{"formula": "S_O near the interface of monolayer WS2 capped with amorphous HfO2", "case": "0.7 Å from interface 1 in a-HfO2, coordinated by 2 Hf", "xc": "HISS", "remark": "one site in one model; a metastable level in HSE06; the same calculation in HSE06 missed its lab check", "energy separation from the monolayer WS2 VBM up to the (+1/0) transition level [eV]": 0.37}